According to DFT-LDA, Ag2AlGaTe6Zn2 (P1) has a mixing energy relative to AgZnGaTe3 and AgZnAlTe3 in the Cm structure of 0.166 meV atom⁻¹.